Relaxed structures from a DFT study of interstitial Ti in MgZn3Se4 (P-43m)

They can include metastable forms and reference structures, such as a clean host or a free molecule. Learned potentials proposed many of the starting structures, and made any amorphous part.

A periodic cell (Mg6Se24TiZn18, charge +4), relaxed in r2SCAN:
49
Lattice="-5.7376 -5.7376 5.7376 -5.7376 5.7376 5.7376 -5.7376 0 -11.4751" pbc="T T T"
Se -7.225 1.409 -7.245
Zn -8.627 2.655 -5.76
Zn -8.622 -2.661 -5.744
Mg -5.744 -0.001 -5.733
Se -9.987 -4.362 -4.349
Se -7.168 -1.489 -4.277
Se -10.013 1.408 -4.261
Zn -11.242 3.097 -3.108
Zn -8.528 -0.02 -2.9
Zn -2.916 -0.039 -2.88
Zn -11.715 -2.644 -2.653
Zn -5.478 2.62 -2.648
Se -7.165 -4.247 -1.47
Se -9.916 -1.546 -1.546
Se -4.288 -1.468 -1.481
Se -7.223 1.476 -1.491
Se -15.727 -1.402 -1.407
Se -12.99 1.38 -1.41
Se -10.004 4.254 -1.444
Zn -8.553 -2.9 0.032
Ti -14.359 -0.006 -0.016
Mg -11.153 -0.024 -0.017
Mg -5.751 -0.02 -0.018
Mg -0.351 -0.016 -0.007
Zn -8.572 2.859 0.012
Se -9.995 -4.288 1.42
Se -12.998 -1.41 1.375
Se -4.271 1.472 1.449
Se -7.209 -1.466 1.45
Se -1.573 -1.55 1.523
Se -9.95 1.499 1.496
Se -7.227 4.296 1.451
Zn -6.017 2.612 2.607
Zn -5.79 -2.876 2.835
Zn -8.584 -0.037 2.847
Zn -2.966 -0.021 2.865
Zn -11.442 2.861 2.866
Zn -14.324 0.018 3.089
Se -7.283 -4.239 4.205
Se -4.326 -1.49 4.247
Se -10.008 -1.44 4.256
Se -7.239 1.451 4.284
Zn -8.658 -2.877 5.688
Mg -11.486 -0.02 5.725
Mg -5.759 -0.006 5.702
Zn -8.677 2.841 5.676
Se -7.229 -1.488 7.159
Se -10.064 1.489 7.178
Zn -8.644 0.02 8.363

A periodic cell (Mg6Se24TiZn18, charge +2, atomic moments summing to 1.6 μB), relaxed in r2SCAN:
49
Lattice="-5.7376 -5.7376 5.7376 -5.7376 5.7376 5.7376 -5.7376 0 -11.4751" pbc="T T T"
Se -7.2 1.487 -7.207
Zn -8.734 -2.697 -5.921
Zn -8.631 2.894 -5.775
Mg -5.752 0.049 -5.717
Se -9.938 -4.31 -4.272
Se -12.928 -1.459 -4.267
Se -7.203 -1.495 -4.272
Se -10 1.49 -4.274
Se -12.932 4.257 -4.229
Zn -11.495 -2.878 -2.898
Zn -8.596 0.047 -2.888
Zn -2.821 0.038 -2.867
Zn -11.508 2.824 -2.87
Zn -5.551 -2.721 -2.744
Se -9.891 -1.572 -1.59
Se -7.211 1.494 -1.49
Se -4.191 -1.387 -1.386
Se -12.969 1.418 -1.391
Se -10.114 4.17 -1.364
Mg -11.309 -0.18 -0.178
Zn -8.586 -2.887 0.011
Mg -5.754 0.048 0.022
Zn -8.588 2.849 0.028
Se -7.222 -1.466 1.439
Se -9.997 -4.259 1.472
Se -12.936 -1.396 1.462
Se -10.08 1.421 1.463
Ti -12.952 1.462 1.476
Se -4.263 1.496 1.463
Se -7.231 4.267 1.468
Zn -5.77 -2.883 2.831
Zn -2.855 0.043 2.832
Zn -11.433 -2.85 2.889
Zn -8.615 -0.061 2.9
Zn -5.752 2.857 2.85
Zn -14.49 -0.232 3.037
Se -4.352 -1.376 4.183
Se -12.93 1.423 4.214
Se -7.245 1.48 4.231
Se -7.174 -4.254 4.287
Se -9.995 -1.486 4.291
Se -4.298 4.249 4.259
Zn -8.587 -2.876 5.745
Mg -5.78 0.054 5.736
Mg -5.745 5.697 5.726
Mg -11.443 -0.036 5.761
Zn -8.57 2.846 5.769
Se -9.998 1.471 7.217
Zn -8.657 -0.061 8.598

A periodic cell (Mg6Se24TiZn18), relaxed in r2SCAN with forces of up to 0.14 eV/Å left:
49
Lattice="-5.7376 -5.7376 5.7376 -5.7376 5.7376 5.7376 -5.7376 0 -11.4751" pbc="T T T"
Se -7.319 1.375 -7.163
Se -9.875 -1.626 -7.117
Mg -5.641 -0.038 -5.878
Zn -8.32 -3.381 -5.785
Mg -11.412 -0.123 -5.767
Zn -8.686 2.776 -5.763
Se -10.011 1.413 -4.283
Se -12.955 4.204 -4.253
Se -10.624 -4.261 -4.186
Se -7.035 -1.31 -4.111
Ti -8.62 -3.246 -3.332
Zn -2.807 0.008 -2.897
Zn -11.344 2.945 -2.905
Zn -11.825 -2.765 -2.756
Zn -5.534 -2.74 -2.759
Zn -8.546 0.124 -2.829
Zn -5.668 2.75 -2.839
Se -12.762 1.311 -1.752
Se -9.833 4.346 -1.618
Se -9.963 -1.512 -1.52
Se -15.742 -1.444 -1.452
Se -4.115 -1.404 -1.371
Se -7.181 1.501 -1.379
Se -7.12 -4.024 -1.331
Mg -0.18 -0.081 -0.102
Mg -11.492 0.018 0.001
Mg -5.715 -0.008 0.035
Zn -8.646 2.944 -0.023
Zn -8.582 -2.775 0.182
Se -12.757 -1.759 1.286
Se -9.97 -4.332 1.442
Se -4.257 1.448 1.511
Se -10.021 1.512 1.474
Se -7.189 4.248 1.478
Se -7.185 -1.376 1.575
Zn -13.974 0.039 2.272
Zn -5.699 -2.804 2.928
Zn -2.915 -0.117 2.884
Zn -8.617 0.072 2.91
Zn -5.719 2.859 2.889
Se -7.24 -4.221 4.219
Se -10.03 -1.464 4.244
Se -7.154 1.445 4.311
Zn -8.654 -2.904 5.724
Mg -11.521 -0.027 5.704
Zn -8.564 2.784 5.795
Se -7.337 -1.421 7.144
Se -10.108 1.487 7.179
Zn -8.716 0.024 8.511

A periodic cell (Mg6Se24TiZn18, atomic moments summing to 1.6 μB), relaxed in r2SCAN with forces of up to 0.10 eV/Å left:
49
Lattice="-5.7376 -5.7376 5.7376 -5.7376 5.7376 5.7376 -5.7376 0 -11.4751" pbc="T T T"
Se -7.303 1.387 -7.181
Se -9.87 -1.626 -7.098
Mg -5.617 -0.028 -5.902
Mg -11.417 -0.121 -5.776
Zn -8.698 2.778 -5.78
Zn -8.213 -3.436 -5.607
Se -10.523 -4.188 -4.279
Se -10.056 1.448 -4.288
Se -4.265 1.401 -4.268
Se -7.088 -1.315 -4.216
Ti -8.598 -3.111 -3.091
Zn -2.847 -0.021 -2.873
Zn -8.569 0.153 -2.885
Zn -11.37 2.998 -2.883
Zn -11.833 -2.806 -2.834
Zn -5.692 2.766 -2.821
Se -12.789 1.355 -1.707
Se -9.843 4.344 -1.611
Se -9.969 -1.505 -1.494
Se -4.199 -1.455 -1.415
Se -7.207 1.485 -1.393
Se -7.109 -4.151 -1.276
Mg -0.149 -0.073 -0.073
Mg -11.444 0.005 -0.039
Mg -5.731 -0.022 0.021
Zn -8.69 2.94 -0.028
Zn -8.566 -2.847 0.208
Se -12.762 -1.747 1.275
Se -4.283 1.437 1.506
Se -10.004 1.47 1.472
Se -7.219 4.226 1.494
Se -7.185 -1.408 1.569
Zn -13.615 0.349 1.95
Zn -2.942 -0.107 2.899
Zn -8.612 0.041 2.915
Zn -5.752 2.838 2.891
Zn -11.369 2.906 2.913
Zn -5.7 -2.815 2.963
Se -7.254 -4.25 4.231
Se -10.029 -1.48 4.256
Se -7.18 1.436 4.318
Se -4.285 4.28 4.271
Zn -8.659 -2.921 5.734
Mg -11.471 -0.08 5.786
Zn -8.595 2.809 5.776
Se -7.35 -1.406 7.14
Se -10.089 1.492 7.209
Se -7.245 4.23 7.214
Zn -8.709 0.023 8.544

A periodic cell (Mg6Se24TiZn18, charge -2), relaxed in r2SCAN with forces of up to 0.26 eV/Å left:
49
Lattice="-5.7376 -5.7376 5.7376 -5.7376 5.7376 5.7376 -5.7376 0 -11.4751" pbc="T T T"
Se -7.34 1.431 -7.212
Se -9.925 -1.538 -7.095
Mg -5.724 0.045 -5.777
Zn -8.694 2.815 -5.792
Mg -11.409 -0.067 -5.705
Se -10.44 -4.039 -4.294
Se -10.116 1.611 -4.27
Se -7.314 -1.049 -4.205
Se -4.314 1.41 -4.136
Ti -8.306 -3.17 -3.186
Zn -11.813 -2.797 -2.854
Zn -8.655 0.298 -2.821
Zn -5.717 2.808 -2.78
Zn -11.453 3.081 -2.848
Zn -2.95 -0.058 -2.725
Se -12.709 1.249 -1.791
Se -9.912 -1.579 -1.567
Se -4.362 -1.569 -1.511
Se -9.937 4.417 -1.535
Se -7.201 1.581 -1.344
Se -7.277 -4.093 -1.036
Mg -11.339 -0.088 -0.1
Mg -5.75 -0.075 -0.03
Mg -0.113 0.044 0.04
Zn -8.618 3.078 -0.027
Zn -13.583 2.092 0.229
Zn -8.65 -2.806 0.363
Se -12.72 -1.77 1.236
Se -9.674 1.278 1.279
Se -1.563 -1.418 1.496
Se -4.365 1.48 1.481
Se -7.223 4.315 1.567
Se -7.163 -1.382 1.652
Zn -13.716 0.163 2.231
Zn -11.692 2.129 2.161
Zn -3.035 -0.041 2.909
Zn -5.789 2.879 2.919
Zn -5.718 -2.78 3.029
Zn -8.514 0.054 3.042
Se -7.295 -4.234 4.286
Se -10.078 -1.383 4.297
Se -7.176 1.521 4.419
Zn -8.71 -2.874 5.74
Mg -11.529 0.056 5.832
Zn -8.694 2.954 5.757
Se -7.396 -1.381 7.138
Se -10.085 1.557 7.264
Zn -8.756 0.035 8.549
Se -10.063 -1.402 10.046

A periodic cell (Mg6Se24TiZn18, charge -1, atomic moments summing to 0.8 μB), relaxed in r2SCAN:
49
Lattice="-5.7376 -5.7376 5.7376 -5.7376 5.7376 5.7376 -5.7376 0 -11.4751" pbc="T T T"
Se -7.308 1.482 -7.165
Se -9.866 -1.574 -7.095
Mg -11.395 -0.058 -5.766
Zn -8.093 -3.219 -5.725
Mg -5.73 0.114 -5.728
Zn -8.653 2.898 -5.733
Se -10.05 1.544 -4.289
Se -10.324 -4.406 -4.163
Se -6.917 -0.971 -3.836
Ti -8.418 -2.914 -3.272
Zn -11.666 -2.876 -2.851
Zn -11.453 2.974 -2.907
Zn -8.604 0.323 -2.783
Zn -5.769 2.898 -2.807
Zn -2.962 -0.033 -2.735
Se -12.8 1.277 -1.78
Se -4.289 -1.576 -1.488
Se -9.954 -1.526 -1.521
Se -10.021 4.333 -1.448
Se -7.198 1.646 -1.3
Se -7.354 -4.172 -1.228
Mg -11.468 -0.063 -0.097
Mg -5.697 -0.052 -0.085
Mg -0.115 -0.039 -0.082
Zn -8.618 3.042 0.078
Zn -8.592 -2.802 0.315
Se -9.782 1.277 1.318
Se -12.933 -1.501 1.442
Se -1.514 -1.426 1.499
Se -4.31 1.458 1.469
Se -10.037 -4.218 1.59
Se -7.096 -1.396 1.595
Se -7.211 4.355 1.555
Zn -11.982 1.935 1.893
Zn -14.265 0.056 2.811
Zn -2.967 -0.022 2.911
Zn -5.76 2.863 2.862
Zn -5.654 -2.831 2.965
Zn -8.519 0.005 2.992
Se -7.244 -4.227 4.249
Se -10.031 -1.412 4.308
Se -7.158 1.498 4.351
Zn -8.655 -2.906 5.735
Mg -11.522 0.053 5.757
Zn -8.63 2.95 5.751
Se -7.244 -1.481 7.127
Se -10.041 1.509 7.195
Zn -8.687 -0.039 8.459
Se -10.018 -1.439 9.978

A periodic cell (Mg6Se24TiZn18, charge -1, atomic moments summing to 2.2 μB), relaxed in r2SCAN with forces of up to 0.16 eV/Å left:
49
Lattice="-5.7376 -5.7376 5.7376 -5.7376 5.7376 5.7376 -5.7376 0 -11.4751" pbc="T T T"
Zn -8.622 -0.03 -8.568
Se -7.195 1.543 -7.249
Se -9.782 -1.614 -7.104
Zn -8.575 2.908 -5.759
Zn -8.185 -3.365 -5.675
Mg -11.291 -0.118 -5.716
Mg -5.744 0.151 -5.715
Se -10 1.562 -4.277
Se -10.159 -4.6 -4.223
Se -6.951 -0.9 -3.803
Ti -8.783 -2.606 -3.284
Zn -11.504 -2.813 -2.974
Zn -11.509 2.887 -2.907
Zn -5.73 2.87 -2.835
Zn -2.909 -0.014 -2.746
Zn -8.674 0.334 -2.649
Se -12.884 1.22 -1.777
Se -7.373 -4.245 -1.472
Se -4.265 -1.553 -1.513
Se -9.96 -1.348 -1.277
Se -7.165 1.65 -1.265
Se -10.134 4.193 -1.316
Mg -5.65 -0.047 -0.072
Mg -11.562 0.094 0.073
Zn -8.555 -2.79 0.182
Zn -8.618 2.949 0.174
Se -9.961 -4.223 1.536
Se -12.952 -1.475 1.52
Se -1.497 -1.473 1.472
Se -7.091 -1.406 1.542
Se -9.919 1.41 1.529
Se -4.261 1.44 1.471
Se -7.18 4.353 1.543
Zn -12.128 2.326 1.865
Zn -5.738 2.835 2.845
Zn -5.602 -2.803 2.92
Zn -14.449 -0.177 2.982
Zn -8.516 -0.004 2.98
Se -7.185 -4.203 4.231
Se -4.272 4.254 4.222
Se -10.023 -1.429 4.289
Se -7.092 1.434 4.347
Mg -5.857 5.651 5.618
Zn -8.653 -2.912 5.699
Mg -11.551 0.058 5.688
Zn -8.596 2.908 5.682
Se -7.24 -1.494 7.081
Se -10.044 1.496 7.126
Zn -8.725 -0.093 8.405

A periodic cell (Mg6Se24TiZn18, charge +1, atomic moments summing to 2.3 μB), relaxed in r2SCAN:
49
Lattice="-5.7376 -5.7376 5.7376 -5.7376 5.7376 5.7376 -5.7376 0 -11.4751" pbc="T T T"
Se -7.209 1.486 -7.205
Zn -8.738 -2.754 -5.873
Zn -8.621 2.895 -5.754
Mg -5.739 0.036 -5.736
Se -10.026 -4.296 -4.286
Se -7.189 -1.461 -4.285
Se -10.002 1.485 -4.271
Se -12.937 4.253 -4.237
Zn -11.503 -2.881 -2.901
Zn -8.579 0.031 -2.899
Zn -2.833 0.028 -2.88
Zn -11.5 2.829 -2.858
Zn -5.602 -2.754 -2.739
Se -9.899 -1.566 -1.583
Se -7.209 1.492 -1.484
Se -7.178 -4.299 -1.444
Se -4.2 -1.404 -1.404
Se -12.94 1.417 -1.419
Se -10.067 4.203 -1.407
Mg -11.319 -0.164 -0.163
Zn -8.584 -2.887 0.016
Mg -5.755 0.033 0.011
Zn -8.608 2.841 0.026
Se -12.915 -1.426 1.441
Se -10.001 -4.262 1.473
Se -7.218 -1.459 1.455
Se -10.059 1.421 1.453
Ti -12.952 1.472 1.478
Se -4.267 1.484 1.464
Se -7.226 4.254 1.472
Zn -5.762 -2.878 2.837
Zn -2.85 0.033 2.841
Zn -11.452 -2.849 2.873
Zn -8.628 -0.036 2.884
Zn -5.747 2.858 2.861
Zn -14.457 -0.138 2.991
Se -4.329 -1.399 4.2
Se -7.235 1.473 4.248
Se -7.189 -4.258 4.273
Se -10.001 -1.482 4.284
Se -4.29 4.254 4.262
Zn -8.597 -2.877 5.738
Mg -5.766 0.036 5.742
Mg -5.756 5.701 5.723
Mg -11.449 -0.035 5.77
Zn -8.578 2.85 5.767
Se -7.209 -1.459 7.203
Se -9.995 1.468 7.223
Zn -8.631 -0.035 8.618

A periodic cell (Mg6Se24TiZn18, charge +3, atomic moments summing to 0.9 μB), relaxed in r2SCAN:
49
Lattice="-5.7376 -5.7376 5.7376 -5.7376 5.7376 5.7376 -5.7376 0 -11.4751" pbc="T T T"
Se -7.218 1.41 -7.245
Zn -8.622 2.675 -5.759
Zn -8.616 -2.687 -5.749
Mg -5.74 -0.005 -5.734
Se -10.014 -4.297 -4.297
Se -7.179 -1.48 -4.271
Se -10.019 1.412 -4.264
Zn -11.321 3.021 -3.033
Zn -8.559 -0.027 -2.884
Zn -2.911 -0.029 -2.876
Zn -11.641 -2.72 -2.728
Zn -5.547 2.687 -2.716
Se -7.182 -4.254 -1.47
Se -15.749 -1.461 -1.46
Se -9.95 -1.523 -1.519
Se -4.29 -1.469 -1.481
Se -12.958 1.442 -1.469
Se -7.221 1.47 -1.489
Se -10.008 4.25 -1.447
Zn -8.572 -2.885 0.02
Ti -14.356 -0.004 -0.018
Mg -11.253 -0.013 -0.015
Mg -5.751 -0.014 -0.016
Mg -0.249 -0.011 -0.011
Zn -8.579 2.855 0.01
Se -9.997 -4.284 1.426
Se -12.967 -1.468 1.428
Se -7.21 -1.467 1.453
Se -1.545 -1.527 1.495
Se -9.969 1.488 1.484
Se -4.275 1.467 1.456
Se -7.228 4.292 1.454
Zn -5.943 2.69 2.683
Zn -5.783 -2.881 2.837
Zn -8.592 -0.026 2.844
Zn -2.941 -0.031 2.855
Zn -11.452 2.857 2.864
Zn -14.331 0.005 3.045
Se -7.265 -4.253 4.217
Se -4.32 -1.485 4.245
Se -10.006 -1.448 4.257
Se -7.236 1.454 4.277
Zn -8.65 -2.888 5.695
Mg -11.487 -0.017 5.722
Mg -5.762 -0.008 5.705
Zn -8.66 2.853 5.686
Se -7.225 -1.494 7.16
Se -10.052 1.484 7.173
Zn -8.637 0.01 8.396

A periodic cell (Mg6Se24TiZn18, charge +3, atomic moments summing to 0.9 μB), relaxed in r2SCAN with forces of up to 0.11 eV/Å left:
49
Lattice="-5.7376 -5.7376 5.7376 -5.7376 5.7376 5.7376 -5.7376 0 -11.4751" pbc="T T T"
Se -7.115 1.389 -7.272
Se -10.002 -1.447 -7.175
Se -10.056 4.263 -7.018
Zn -8.45 2.722 -5.9
Zn -8.631 -2.826 -5.709
Mg -5.721 -0.024 -5.706
Se -10.032 -4.378 -4.271
Se -7.212 -1.47 -4.254
Se -12.966 -1.45 -4.227
Se -9.984 1.553 -4.247
Se -12.821 4.267 -4.242
Ti -10.016 4.262 -4.12
Zn -11.483 -2.844 -2.885
Zn -2.912 0.039 -2.888
Zn -5.647 -2.766 -2.847
Zn -8.539 -0.008 -2.803
Zn -5.702 2.833 -2.823
Zn -11.716 2.642 -2.715
Se -9.956 4.275 -1.585
Se -10.007 -1.471 -1.508
Se -7.174 1.471 -1.451
Se -7.083 -4.118 -1.363
Se -4.2 -1.418 -1.411
Se -13.039 1.356 -1.312
Zn -8.612 -2.786 0.04
Mg -11.405 -0.034 0.039
Mg -5.687 0.036 0.042
Zn -8.444 2.78 0.128
Se -10.025 -4.237 1.427
Se -13.014 -1.48 1.488
Se -7.208 -1.396 1.463
Se -10.01 1.511 1.478
Se -4.243 1.53 1.517
Se -7.181 4.311 1.521
Zn -5.742 -2.786 2.837
Zn -8.62 0.007 2.874
Zn -2.906 0.012 2.881
Zn -5.785 2.833 2.916
Zn -14.083 0.292 2.955
Se -7.332 -4.096 4.169
Se -10.061 -1.411 4.251
Se -7.219 1.448 4.288
Mg -5.978 -5.54 5.572
Zn -8.674 -2.769 5.744
Zn -8.595 2.817 5.723
Mg -11.43 0.03 5.803
Mg -5.77 0.011 5.755
Se -9.971 1.507 7.279
Zn -8.649 -0.027 8.642

A periodic cell (Mg6Se24TiZn18, charge +3, atomic moments summing to 0.9 μB), relaxed in r2SCAN:
49
Lattice="-5.7376 -5.7376 5.7376 -5.7376 5.7376 5.7376 -5.7376 0 -11.4751" pbc="T T T"
Se -9.996 -1.39 -7.203
Se -7.326 1.428 -7.172
Ti -9.931 1.471 -7.223
Se -9.999 4.156 -7.209
Mg -11.446 -5.709 -5.761
Zn -8.555 -2.872 -5.682
Mg -5.712 -0.063 -5.704
Mg -11.609 -0.227 -5.544
Zn -8.473 3.084 -5.461
Se -9.967 1.424 -4.387
Se -12.816 4.159 -4.371
Se -10.006 -4.27 -4.268
Se -7.168 -1.504 -4.249
Se -13.047 -1.607 -4.137
Zn -14.324 0.024 -2.864
Zn -2.915 0.041 -2.874
Zn -11.445 2.816 -2.85
Zn -11.42 -2.879 -2.848
Zn -8.527 -0.069 -2.849
Zn -5.682 2.841 -2.823
Se -7.197 -4.238 -1.457
Se -10.011 -1.463 -1.471
Se -4.209 -1.484 -1.459
Se -12.947 1.463 -1.46
Se -7.201 1.47 -1.474
Se -10.017 4.252 -1.511
Zn -8.607 -2.876 -0.005
Mg -5.757 -0.055 -0.033
Mg -11.4 0.062 0.01
Zn -8.637 2.847 -0.036
Se -10.027 -4.252 1.444
Se -7.287 4.377 1.36
Se -7.193 -1.492 1.452
Se -9.937 1.484 1.521
Se -12.823 -1.348 1.588
Se -4.286 1.44 1.556
Zn -2.729 -0.263 2.682
Zn -5.954 3.023 2.683
Zn -5.762 -2.877 2.825
Zn -8.574 -0.064 2.829
Zn -14.346 0.051 2.93
Zn -11.438 2.851 2.901
Se -7.19 -4.276 4.26
Se -9.956 -1.468 4.297
Se -7.021 1.425 4.268
Zn -8.59 -2.891 5.704
Mg -11.431 0.049 5.701
Zn -8.591 2.831 5.711
Se -9.966 1.471 7.225

A periodic cell (Mg6Se24TiZn18, charge +3, atomic moments summing to 0.9 μB), relaxed in r2SCAN with forces of up to 0.16 eV/Å left:
49
Lattice="-5.7376 -5.7376 5.7376 -5.7376 5.7376 5.7376 -5.7376 0 -11.4751" pbc="T T T"
Se -10.002 -1.488 -7.2
Se -7.187 1.41 -7.237
Zn -8.616 2.84 -5.959
Zn -8.647 -2.886 -5.751
Mg -5.82 0.055 -5.637
Se -10.05 -4.262 -4.289
Se -7.182 -1.559 -4.276
Se -12.955 -1.485 -4.232
Se -10.018 1.416 -4.247
Zn -11.503 -2.882 -2.885
Zn -11.731 2.856 -2.857
Zn -8.613 -0.29 -2.844
Zn -2.836 -0.015 -2.798
Ti -8.619 2.839 -2.844
Se -4.259 -1.481 -1.461
Se -7.171 -4.263 -1.408
Se -10.043 -1.558 -1.412
Se -12.996 1.41 -1.432
Se -7.212 1.419 -1.444
Se -10.012 4.261 -1.446
Mg -11.406 0.054 -0.055
Zn -8.57 -2.88 0.052
Mg -5.635 -0.121 0.13
Zn -8.597 2.847 0.265
Se -1.515 -1.47 1.446
Se -9.959 -4.327 1.467
Se -12.945 -1.485 1.496
Se -7.219 -1.483 1.508
Se -10.033 1.414 1.535
Se -4.268 1.474 1.49
Se -7.179 4.278 1.523
Zn -11.23 -2.901 2.907
Zn -5.743 -2.894 2.89
Zn -8.569 -0.023 2.918
Zn -2.914 -0.035 2.86
Zn -14.343 0.249 2.881
Zn -5.744 2.826 2.889
Zn -11.448 2.856 2.929
Se -7.201 -4.271 4.29
Se -9.967 -1.47 4.327
Se -7.212 1.473 4.293
Se -4.301 4.268 4.258
Mg -5.851 -0.125 5.65
Zn -8.644 2.822 5.749
Mg -5.767 5.717 5.732
Zn -8.574 -2.909 5.769
Mg -11.449 -0.02 5.783
Se -10.018 1.464 7.233
Zn -8.644 -0.026 8.577

A periodic cell (Mg6Se24TiZn18, atomic moments summing to 1.6 μB), relaxed in r2SCAN with forces of up to 0.13 eV/Å left:
49
Lattice="-5.7376 -5.7376 5.7376 -5.7376 5.7376 5.7376 -5.7376 0 -11.4751" pbc="T T T"
Se -7.177 1.473 -7.249
Zn -8.718 -2.704 -5.903
Zn -8.587 2.865 -5.775
Mg -5.767 0.007 -5.718
Se -10.096 -4.096 -4.478
Se -7.208 -1.499 -4.256
Se -10 1.476 -4.278
Se -12.9 4.249 -4.257
Zn -11.487 -2.849 -2.934
Zn -8.575 0.024 -2.904
Zn -2.782 0.066 -2.912
Zn -11.546 2.757 -2.839
Zn -5.568 -2.713 -2.745
Se -9.908 -1.531 -1.582
Se -7.204 1.48 -1.481
Se -6.997 -4.097 -1.363
Se -4.127 -1.346 -1.428
Se -13.011 1.384 -1.391
Se -10.2 4.01 -1.258
Mg -11.332 -0.136 -0.144
Zn -8.568 -2.852 0.004
Mg -5.737 0.023 -0.012
Zn -8.621 2.756 0.092
Se -12.811 -1.534 1.325
Se -9.977 -4.275 1.44
Se -4.258 1.511 1.423
Se -7.21 4.25 1.448
Se -7.219 -1.416 1.467
Se -10.086 1.383 1.534
Ti -13.199 1.238 1.734
Zn -11.452 -2.874 2.839
Zn -5.732 -2.817 2.83
Zn -2.819 0.067 2.77
Zn -5.747 2.855 2.848
Zn -8.628 -0.038 2.921
Zn -14.583 -0.289 3.116
Se -4.288 -1.32 4.14
Se -7.162 -4.219 4.238
Se -10.019 -1.496 4.282
Se -7.228 1.482 4.259
Se -4.302 4.227 4.264
Zn -8.577 -2.851 5.713
Mg -5.746 0.027 5.732
Mg -11.438 0.001 5.757
Zn -8.581 2.866 5.767
Se -7.228 -1.425 7.197
Se -9.989 1.485 7.236
Zn -8.662 -0.045 8.625
Mg -11.475 0 11.441

A periodic cell (Mg6Se24TiZn18), relaxed in r2SCAN with forces of up to 0.14 eV/Å left:
49
Lattice="-5.7376 -5.7376 5.7376 -5.7376 5.7376 5.7376 -5.7376 0 -11.4751" pbc="T T T"
Se -7.174 1.47 -7.222
Zn -8.694 -2.733 -5.913
Zn -8.573 2.886 -5.766
Mg -5.792 -0.001 -5.683
Se -10.087 -4.106 -4.482
Se -9.995 1.492 -4.277
Se -12.901 4.261 -4.257
Se -7.229 -1.524 -4.234
Zn -11.499 -2.863 -2.936
Zn -8.586 0.027 -2.894
Zn -2.787 0.069 -2.918
Zn -11.55 2.761 -2.855
Zn -5.546 -2.711 -2.765
Se -9.915 -1.548 -1.584
Se -7.209 1.486 -1.477
Se -7.001 -4.103 -1.401
Se -4.125 -1.346 -1.428
Se -12.989 1.372 -1.403
Se -10.216 4.018 -1.247
Mg -11.342 -0.145 -0.148
Zn -8.556 -2.847 0.004
Mg -5.732 0.029 -0.014
Zn -8.615 2.755 0.089
Se -9.983 -4.273 1.434
Se -12.822 -1.491 1.365
Se -4.249 1.509 1.423
Se -7.211 4.257 1.438
Se -7.203 -1.413 1.471
Se -10.094 1.376 1.512
Ti -13.264 1.215 1.787
Zn -11.449 -2.873 2.841
Zn -5.72 -2.828 2.826
Zn -2.814 0.072 2.789
Zn -5.742 2.856 2.839
Zn -8.627 -0.034 2.905
Zn -14.635 -0.263 3.165
Se -7.163 -4.219 4.237
Se -4.277 -1.334 4.15
Se -7.224 1.483 4.25
Se -10.01 -1.494 4.272
Se -4.292 4.229 4.253
Zn -8.573 -2.845 5.713
Mg -11.436 0.001 5.74
Mg -5.735 0.037 5.726
Zn -8.575 2.866 5.762
Se -7.215 -1.423 7.185
Se -9.985 1.48 7.222
Zn -8.648 -0.043 8.613
Mg -11.475 -0.006 11.428

A periodic cell (Mg6Se24TiZn18, atomic moments summing to 2.9 μB), relaxed in r2SCAN with forces of up to 0.18 eV/Å left:
49
Lattice="-5.7376 -5.7376 5.7376 -5.7376 5.7376 5.7376 -5.7376 0 -11.4751" pbc="T T T"
Se -7.193 1.48 -7.247
Se -10.003 4.234 -7.195
Zn -8.784 -2.699 -5.874
Mg -5.724 0.05 -5.742
Zn -8.585 2.847 -5.737
Se -10.043 -4.272 -4.309
Se -7.191 -1.412 -4.301
Se -10.023 1.476 -4.279
Se -12.917 4.251 -4.258
Zn -11.487 -2.862 -2.912
Zn -8.566 0.042 -2.911
Zn -2.807 0.038 -2.889
Zn -5.727 2.836 -2.884
Zn -14.368 -0.022 -2.829
Zn -11.51 2.813 -2.842
Zn -5.611 -2.713 -2.727
Se -9.889 -1.552 -1.587
Se -7.22 1.474 -1.456
Se -7.146 -4.286 -1.435
Se -4.157 -1.38 -1.392
Se -12.965 1.42 -1.416
Se -10.097 4.126 -1.356
Mg -11.36 -0.194 -0.141
Zn -8.567 -2.9 -0.006
Mg -5.75 0.02 -0.001
Zn -8.61 2.803 0.073
Se -7.225 -1.457 1.447
Se -4.274 1.5 1.438
Se -9.955 -4.267 1.46
Se -12.931 -1.486 1.461
Se -10.088 1.394 1.486
Ti -12.974 1.463 1.482
Se -7.189 4.251 1.483
Zn -5.764 -2.855 2.823
Zn -2.841 0.048 2.801
Zn -8.63 -0.028 2.89
Zn -5.737 2.861 2.872
Zn -14.498 -0.159 3.031
Se -4.356 -1.338 4.137
Se -7.173 -4.238 4.268
Se -10.004 -1.497 4.273
Se -7.238 1.479 4.265
Zn -8.598 -2.86 5.726
Mg -5.767 0.029 5.735
Mg -5.737 5.712 5.712
Mg -11.442 -0.034 5.755
Zn -8.589 2.859 5.779
Se -7.226 -1.437 7.21
Se -9.996 1.456 7.232
